At the PBEsol ΔSCF on r2SCAN+rVV10 geometries level, a surface As atom (bonded to 3 Ga, and to Hf of the adsorbate; 0.2 Å below the adsorbate-free surface's top heavy atom; one of 2 alike) beside intact adsorbed HfCl4 on bare GaAs(110) (coverage 0.74 per nm²) (remark: its lab check passed, but had no case like this; its calibration, in a metal, may not carry over) shows an As 3d5/2 core-level binding energy (CLBE, from the surface's pre-adsorption vacuum level, aligned to one measured peak) of 45.66 eV.
At the CCSD(T)-corrected RPA+rSE//r2SCAN+rVV10 level, RuCp2 adsorbed on Si(100)-(2×1), with one Cl on each dimer atom (coverage 0.85 per nm², intact) (remark: not checked against measurements) shows a binding energy to the surface (negative if bound) of -0.57 eV.